Within AFQMC, Ba2Se3 (space group P-1) is found to have a cohesive energy of the solid of 4.139 eV atom⁻¹.
Within AFQMC, ZnAl2SnN4 (space group Pm) (Pm order with 62% unlike pairs) is found to have a cohesive energy of the solid of 4.721 eV atom⁻¹.